Calculated properties

| formula | space group | theory | result |
|---|---|---|---|
| tetragonal Li8OS3 | I4/mmm, no. 139 | HSE06 | computed band gap 4.2 eV |
| orthorhombic ThZn2Rb2SeS4 | Cmc2_1, no. 36 | r2SCAN | volume 28 Å³/atom |
| rhombohedral Ti3Cu4O8 | R-3m, no. 166 | HSE06 | computed band gap 1.9 eV |
| cubic AlPtHo4 | F-43m, no. 216 | r2SCAN | bulk modulus 71 GPa |